Q: What does DFT (r2SCAN) give for a complex of a missing O atom and a substitutional Al impurity at the Hf site in ordered Hf₀.₅Zr₀.₅O₂ (space group Pc, no. 7) (chemically ordered alloy, most stable configuration at every charge state) (remark: the supercell may bias an open shell's anisotropy; not checked against measurements)?
A: The formation energy sensitivity to equibiaxial tensile strain in the (001) plane for the defect with charge 0, ∂E_form/∂ε is 70 meV/% and the dE_f/dε (uniaxial stress ∥ [100], tensile ε > 0, q = 0) is 5 meV/%.

Task: estimate the DFT (r2SCAN) result for a complex of a missing In atom and a substitutional N impurity at the O site in InGaZnO₄ (space group P2/m, no. 10) (ordered-cation model, ground-state structure for each q) (remark: the supercell may bias an open shell's anisotropy; not checked against measurements).
Answer: formation energy sensitivity to equibiaxial tensile strain in the (001) plane for the defect with charge 0, ∂E_form/∂ε 92 meV/% and dE_f/dε (uniaxial stress ∥ [100], tensile ε > 0, q = 0) 8 meV/%

Q: What does DD-r2SCAN give for a complex of a missing O atom and a substitutional Al impurity at the Zr site in m-ZrO₂ (lowest-energy configuration for each charge state) (remark: the supercell may bias an open shell's anisotropy; a doubtful electronic state; not checked against measurements)?
A: The formation energy sensitivity to equibiaxial tensile strain in the (001) plane for the defect with charge 0, ∂E_form/∂ε is 119 meV/% and the dE_f/dε (uniaxial stress ∥ [100], tensile ε > 0, q = 0) is 2 meV/%.

Task: estimate the hybrid DFT (HSE06) result for a substitutional P impurity at the O site in corundum (Al₂O₃) (lowest-energy configuration for each charge state) (remark: the supercell may bias an open shell's anisotropy; not checked against measurements).
Answer: formation energy sensitivity to equibiaxial tensile strain in the (001) plane for the defect with charge 0, ∂E_form/∂ε -445 meV/%, rate of change of the formation energy with uniaxial-stress tensile strain along [100], q = 0, lowest value over orientations -174 meV/% and rate of change of the formation energy with uniaxial-stress tensile strain along [100], q = 0, highest value over orientations -147 meV/%

Q: What does DFT (r2SCAN) give for a substitutional Cu impurity at the Ge site in argutite (GeO₂) (lowest-energy configuration for each charge state) (remark: the supercell may bias an open shell's anisotropy; not checked against measurements)?
A: The strain derivative of the defect formation energy, dE_f/dε, for biaxial tension in the (001) plane, q = -1, EF at the VBM is -37 meV/% and the linear coefficient of E_f(ε) for uniaxial stress in the [100] direction, ε > 0 in tension, charge state -1, εF at the VBM is -10 meV/%.

Q: What does DD-r2SCAN give for a substitutional C impurity at the O site in baddeleyite-type HfO₂ (lowest-energy configuration for each charge state) (remark: the supercell may bias an open shell's anisotropy; not checked against measurements)?
A: The strain derivative of the defect formation energy, dE_f/dε, for biaxial tension in the (001) plane, q = +1, EF at the VBM is -91 meV/% and the linear coefficient of E_f(ε) for uniaxial stress in the [100] direction, ε > 0 in tension, charge state +1, εF at the VBM is -14 meV/%.

Task: estimate the DD-r2SCAN result for a substitutional Hf impurity at the Mg site in rock-salt MgO (lowest-energy configuration for each charge state) (remark: the supercell may bias an open shell's anisotropy; not checked against measurements).
Answer: min. slope of formation energy vs. (001) biaxial tensile strain across orientational variants of the defect, charge 0 -167 meV/%, biaxial strain coefficient of the defect formation energy ((001) plane, tensile positive), highest value over all orientations, charge state 0 -146 meV/%, rate of change of the formation energy with uniaxial-stress tensile strain along [110], q = 0, lowest value over orientations -111 meV/% and rate of change of the formation energy with uniaxial-stress tensile strain along [110], q = 0, highest value over orientations -46 meV/%

Q: What does DFT (r2SCAN) give for N on O's site next to interstitial F in α-quartz SiO2 (space group P3221) (in its lowest form at each charge) (remark: the supercell may bias an open shell's anisotropy; not checked against measurements)?
A: The strain derivative of the defect formation energy, dE_f/dε, for biaxial tension in the (001) plane, q = +1, EF at the VBM is -34 meV/%, the strain sensitivity of the defect formation energy under [100] uniaxial tensile stress, signed minimum over orientations (q = +1, Fermi level at VBM) is -22 meV/% and the max. dE_f/dε over orientations (uniaxial stress ∥ [100], tensile ε > 0, q = +1, EF = E_VBM) is -3 meV/%.

Q: What does DD-r2SCAN give for a complex of a substitutional Mg impurity at the In site and a substitutional F impurity at the O site in bixbyite In₂O₃ (space group Ia3̄, no. 206) (lowest-energy configuration for each charge state) (remark: the supercell may bias an open shell's anisotropy; not checked against measurements)?
A: The biaxial strain coefficient of the defect formation energy ((001) plane, tensile positive), lowest value over all orientations, charge state +1, Fermi energy at the valence-band edge is 3 meV/%, the maximum dE_f/dε over defect orientations for biaxial tensile strain in the (001) plane, q = +1, EF at the VBM is 39 meV/%, the strain sensitivity of the defect formation energy under [110] uniaxial tensile stress, signed minimum over orientations (q = +1, Fermi level at VBM) is -2 meV/% and the max. dE_f/dε over orientations (uniaxial stress ∥ [110], tensile ε > 0, q = +1, EF = E_VBM) is 16 meV/%.

Task: estimate the DD-r2SCAN result for Ti on La's site in hexagonal La2O3 (space group P-3m1) (in its lowest form at each charge) (remark: the supercell may bias an open shell's anisotropy; not checked against measurements).
Answer: formation energy sensitivity to equibiaxial tensile strain in the (001) plane for the defect with charge 0, ∂E_form/∂ε 153 meV/%, rate of change of the formation energy with uniaxial-stress tensile strain along [100], q = 0, lowest value over orientations 22 meV/% and rate of change of the formation energy with uniaxial-stress tensile strain along [100], q = 0, highest value over orientations 33 meV/%

Q: What does hybrid DFT (HSE06) give for a complex of O at an interstitial site and a substitutional C impurity at the N site in beta-Si₃N₄ (lowest-energy configuration for each charge state) (remark: the supercell may bias an open shell's anisotropy; not checked against measurements)?
A: The formation energy sensitivity to equibiaxial tensile strain in the (001) plane for the defect with charge 0, ∂E_form/∂ε is -136 meV/%, the rate of change of the formation energy with uniaxial-stress tensile strain along [100], q = 0, lowest value over orientations is -77 meV/% and the rate of change of the formation energy with uniaxial-stress tensile strain along [100], q = 0, highest value over orientations is 1 meV/%.

Q: What does hybrid DFT (HSE06) give for a complex of a substitutional N impurity at the O site and a substitutional Al impurity at the Ti site in anatase TiO₂ (lowest-energy configuration for each charge state) (remark: the supercell may bias an open shell's anisotropy; not checked against measurements)?
A: The strain derivative of the defect formation energy, dE_f/dε, for biaxial tension in the (001) plane, q = +1, EF at the VBM is 5 meV/%, the strain sensitivity of the defect formation energy under [100] uniaxial tensile stress, signed minimum over orientations (q = +1, Fermi level at VBM) is -68 meV/% and the max. dE_f/dε over orientations (uniaxial stress ∥ [100], tensile ε > 0, q = +1, EF = E_VBM) is 72 meV/%.

Task: estimate the hybrid DFT (HSE06) result for a complex of a missing O atom and a substitutional Si impurity at the Y site in cubic Y₂O₃ (space group Ia3̄, no. 206) (lowest-energy configuration for each charge state) (remark: the supercell may bias an open shell's anisotropy; not checked against measurements).
Answer: biaxial strain coefficient of the defect formation energy ((001) plane, tensile positive), lowest value over all orientations, charge state +2, Fermi energy at the valence-band edge 93 meV/%, maximum dE_f/dε over defect orientations for biaxial tensile strain in the (001) plane, q = +2, EF at the VBM 137 meV/%, strain sensitivity of the defect formation energy under [110] uniaxial tensile stress, signed minimum over orientations (q = +2, Fermi level at VBM) 16 meV/% and max. dE_f/dε over orientations (uniaxial stress ∥ [110], tensile ε > 0, q = +2, EF = E_VBM) 79 meV/%

Task: estimate the DD-r2SCAN result for a substitutional Ni impurity at the Ga site in monoclinic Ga₂O₃ (lowest-energy configuration for each charge state) (remark: the supercell may bias an open shell's anisotropy; not checked against measurements).
Answer: strain derivative of the defect formation energy, dE_f/dε, for biaxial tension in the (001) plane, q = -1, EF at the VBM -57 meV/% and linear coefficient of E_f(ε) for uniaxial stress in the [100] direction, ε > 0 in tension, charge state -1, εF at the VBM -12 meV/%

Task: estimate the hybrid DFT (HSE06) result for a substitutional Cu impurity at the Sn site in rutile SnO₂ (lowest-energy configuration for each charge state) (remark: the supercell may bias an open shell's anisotropy; not checked against measurements).
Answer: strain derivative of the defect formation energy, dE_f/dε, for biaxial tension in the (001) plane, q = -1, EF at the VBM 49 meV/% and linear coefficient of E_f(ε) for uniaxial stress in the [100] direction, ε > 0 in tension, charge state -1, εF at the VBM 10 meV/%